DFT results

[transition-state theory on r2SCAN+rVV10] α-cristobalite SiO₂(101) with a surface OCH₃ density of 4.9 nm⁻², HfCl4 adsorbed, simulation cell cross-section 1.63 nm² (remark: not checked against measurements): Arrhenius activation energy of molecular desorption (250 °C) = 0.96 eV, log10 of the prefactor of molecular desorption in s⁻¹ (250 °C) = 17.1, log10 of the rate constant of molecular desorption in s⁻¹ (150 °C) = 5.6, log10 of the rate constant of molecular desorption in s⁻¹ (250 °C) = 7.8, log10 of the rate constant of molecular desorption in s⁻¹ (350 °C) = 9.3, log10 of the rate constant of molecular desorption in s⁻¹ (450 °C) = 10.3
[optB88-vdW//r2SCAN+rVV10] OH-terminated a-WO₃ (4.1 OH/nm²) as a model for tungsten native oxide, tricarbonyl(cycloheptatriene)molybdenum adsorbed, simulation cell cross-section 1.46 nm² (remark: not checked against measurements; one patch of a glass that a learned potential made): molecular adsorption energy (negative if bound) = -1.05 eV
[r2SCAN+rVV10] clean Pt(111), reaction Ru(tmm)(CO)3 → C7H5O3Ru* + H* (by C-H scission; Ru(tmm)(CO)3 = tricarbonyl(trimethylenemethane)ruthenium) at a full inhibitor layer of butanal (bound by butanal → C4H7O* + ½ H2; 5.4 per nm²), simulation cell cross-section 1.67 nm² (remark: an unconfirmed saddle; the inhibitors move aside, over an unknown barrier; the reference layer relaxed to a lower form): Bader charge of the reacting C atom at the transition state = -0.19 e, Bader charge of the reacting H atom at the transition state = 0.11 e
[transition-state theory on r2SCAN+rVV10] m-HfO₂(-111) with surface hydroxyls present as bridging OH (2.3 nm⁻²) and terminal OH (2.3 nm⁻²), tricarbonyl(trimethylenemethane)ruthenium adsorbed on a full inhibitor layer of (dimethylamino)trimethylsilane (bound by SiMe3(NMe2) + H* → SiC3H9* + C2H7N; 3.1 per nm²), less one molecule per cell,, simulation cell cross-section 1.31 nm² (remark: not checked against measurements; the reference layer relaxed to a lower form; with estimated vibrations): log10 of the rate constant of molecular desorption in s⁻¹ (150 °C) = 11.9
[r2SCAN+rVV10] bare NiSi(010) surface, indexed in Pnma with b as the shortest axis, reaction MoCl5 → MoCl4* + Cl* at a full inhibitor layer of butanethiol (bound by BuSH → C4H9S* + H*; 4.4 per nm²), simulation cell cross-section 1.13 nm² (remark: not checked against measurements; the adsorbed precursor is ionized, so this holds only at about one per cell; the slab has a lower form): activation barrier (from the adsorbed state) = 1.54 eV
[transition-state theory on optB88-vdW//r2SCAN+rVV10] bare Mo(110), reaction Ru(acac)2(CO)2 → Ru(acac)(CO)2* + acac* (Ru(acac)2(CO)2 = bis(acetylacetonato)dicarbonylruthenium), 1.54 nm² cell, gas at 10 Pa (remark: r2SCAN+rVV10 missed its lab check on sticking probabilities; a higher saddle may lie on the way; a lower path may exist; a structure isn't fully relaxed; an unconfirmed saddle; the adsorbed molecule has a nearly broken bond; the saddle may be that of another motion; with estimated vibrations): Arrhenius activation energy of the reaction from the adsorbed state (250 °C) = 0.13 eV, log10 of the rate constant of the reaction from the adsorbed state in s⁻¹ (250 °C) = 10.7
[transition-state theory on r2SCAN+rVV10] W(110)-(2×1)-O (0.5 ML, threefold hollow sites), tetrakis(dimethylamido)hafnium adsorbed on a full inhibitor layer of aniline (bound by aniline → C6H6N* + ½ H2; 3.5 per nm²), simulation cell cross-section 1.70 nm² (remark: not checked against measurements; with estimated vibrations): log10 of the rate constant of molecular desorption in s⁻¹ (150 °C) = 12.5
[transition-state theory on r2SCAN+rVV10] amorphous InGaZnO4 with 6.9 OH per nm², reaction [C6H5N]H* + Ru(EtCp)2 → [C6H5N]Ru(EtCp)* + EtCpH (Ru(EtCp)2 = bis(ethylcyclopentadienyl)ruthenium) at a full inhibitor layer of aniline (bound by aniline + OH* → C6H6N* + H2O; 4.3 per nm²), less one molecule per cell,, 1.16 nm² cell, gas at 10 Pa (remark: not checked against measurements; a higher saddle may lie on the way; crowded by its periodic images; one patch of a glass that a learned potential made; the slab has a lower form; with estimated vibrations): log10 of the net rate per site in s⁻¹, ignoring competing reactions (150 °C) = -41.9, log10 of the net rate per site in s⁻¹, ignoring competing reactions (250 °C) = -34.2, log10 of the net rate per site in s⁻¹, ignoring competing reactions (350 °C) = -29.0
[r2SCAN+rVV10] Si₀.₅Ge₀.₅(100):OH,H with OH on Si and H on Ge in each dimer, alternating sides along the row, reaction Ge-H* + MoO2Cl2 → Ge-MoO2Cl* + HCl, simulation cell cross-section 1.22 nm² (remark: not checked against measurements; one random arrangement of the alloy): reaction energy (from the separated reactants to the separated products, with the surface annealed) = 0.02 eV
[r2SCAN+rVV10] 4H-SiC(0001), with one H on each top Si atom, reaction Si-H* + Hf(OtBu)4 → Si-Hf(OtBu)3* + tBuOH (Hf(OtBu)4 = tetrakis(tert-butoxo)hafnium), 1.56 nm² cell (remark: not checked against measurements; on the hexagonally stacked one of this polytype's two terraces): reaction energy (from the separated reactants to the separated products) = 0.95 eV
[RPBE//r2SCAN+rVV10] bare Cu(100), reaction RuO4 → RuO3* + O*, 1.01 nm² cell (remark: r2SCAN+rVV10 missed its lab check on barriers; a higher saddle may lie on the way; the path was followed in a higher electronic state): activation barrier (from the adsorbed state) = 0.36 eV, transition-state energy (relative to the separated reactants) = -0.87 eV
[transition-state theory on rev-vdW-DF2//r2SCAN+rVV10] amorphous Al₂O₃ with 7.2 OH/nm², reaction O-[C6H12BO2]* + MoO2Cl2 → O-MoOCl2(O[C6H12BO2])* at a full inhibitor layer of pinacolborane (bound by HBpin + H* → BC6H12O2* + H2; 2.7 per nm²), less one molecule per cell,, at a gas pressure of 10 Pa, in a 1.11 nm² simulation cell (remark: not checked against measurements; one patch of a glass that a learned potential made; the product can fall back, so it assumes a further step that takes 1 s; the slab has a lower form; with estimated vibrations): log10 of the net rate per site in s⁻¹, ignoring competing reactions (250 °C) = -13.1, log10 of the net rate per site in s⁻¹, ignoring competing reactions (400 °C) = -13.4, log10 of the net rate per site in s⁻¹, ignoring competing reactions (550 °C) = -13.6